Simulation summary

Crystal, Symmetry, Functional, Remark, Formation energy per atom [eV atom⁻¹], measured
tetragonal AuBaGa3, "I4mm, no. 107", r²SCAN, -, -0.58, -
Mg3CdZn2O6, P3m1, GGA-PBEsol, -, -1.96, -
triclinic Br4Ca, "P-1, no. 2", PET-MAD-S 1.6 (machine-learned potential), -, -1.52, -
rhombohedral AlCTa2, "R3m, no. 160", vdW-DF3-opt2, doubtful: it includes the strain energy of another functional's geometry, -0.56, -
tetragonal InNi2Sn, "P4/mmm, no. 123", MS-B86bl, doubtful: it includes the strain energy of another functional's geometry, -0.09, -
tetragonal InSi2Ti3, "P4/mmm, no. 123", r²SCAN, -, -0.43, -
rhombohedral AuCaLa2, "R-3m, no. 166", HSE06, -, -0.27, -
rhombohedral Nb3ReS8, "R3m, no. 160", vdW-DF3-opt2, -, -1.16, -
monoclinic BeSe2Zn, "Cm, no. 8", GGA-PBEsol, -, -0.72, -
trigonal Bi2CaMn2, "P-3m1, no. 164", LDA, not the ground state; doubtful: it includes the strain energy of another functional's geometry, 0.36, -
trigonal AgS2Y, "P3m1, no. 156", r²SCAN, -, -1.59, -
cubic AlAuFeTa, "F-43m, no. 216", r²SCAN, not the ground state, -0.07, -
rhombohedral CuGePTe, "R3m, no. 160", r2SCAN+D3(BJ)-ATM, -, -0.02, -
orthorhombic Au3Ba2Si, "Pmm2, no. 25", LAK, doubtful: it includes the strain energy of another functional's geometry, -0.72, -
orthorhombic O2Si, "Pnma, no. 62", MS-B86bl, -, -2.47, "O2Si (α-quartz): formation enthalpy = -910.7 kJ/mol, or -3.146 eV/atom (298 K, assessed for consistency with phase equilibria)"
orthorhombic Al3Mo4Pt, "Fmm2, no. 42", SevenNet-l3i5 (machine-learned potential), -, -0.23, -
orthorhombic Cd2Mg2STe3, "Amm2, no. 38", r²SCAN, -, -0.88, -
orthorhombic F2S2SbSc, "Pmn21, no. 31", HSE06+D3(BJ), -, -2.17, -
trigonal HfPbS3Te, "P3m1, no. 156", PET-MAD-S 1.6 (machine-learned potential), doubtful: it includes the strain energy of another functional's geometry, -0.93, -
orthorhombic BaTe4Tl2, "Cccm, no. 66", LDA, doubtful: it includes the strain energy of another functional's geometry, -0.53, -
monoclinic Hf2S4Se2Sn, "Cm, no. 8", r2SCAN+rVV10, -, -1.31, -
tetragonal MgPtSi, "P4/nmm, no. 129", LDA, -, -0.54, -
cubic Cu2GaZr, "Fm-3m, no. 225", LDA, -, -0.35, -
trigonal CSiSnZr, "P3m1, no. 156", HSE06, -, 0.49, -